Computed values

DFT (PBEsol) predicts that ScTaO₄ (space group I4̄m2) (-1.5% uniaxial strain along [001]) has a strain energy of 1.348 meV/atom and a uniaxial stress (+ tensile, − compressive) of -1.955 GPa. HSE06 hybrid DFT gives La₁₀CuAu (space group I4/mmm) a mean density of states in a window of roughly ±0.4 eV centred on E_F of 1.231 states/eV per atom. CHGNet 0.3.0 (machine-learned potential) predicts that SrNiSi (space group P4/nmm) (+0.5% biaxial strain in the (001) plane) (remark: doubtful: it relaxed to a cell whose proportions differ from the given one's by over 8%) has a cell volume per atom of 23.3 Å3/atom. PET-OMat-S (machine-learned potential) gives ScPt2Ga (space group P63/mmc) an elastic stiffness c44 of 39.96 GPa, a Poisson's ratio ν_H in the Hill approximation of 0.353, a longitudinal wave velocity of the polycrystalline aggregate of 4.164 km s⁻¹, a polycrystalline shear wave velocity of 1.984 km s⁻¹ and a θ_D^el of 255.9 K.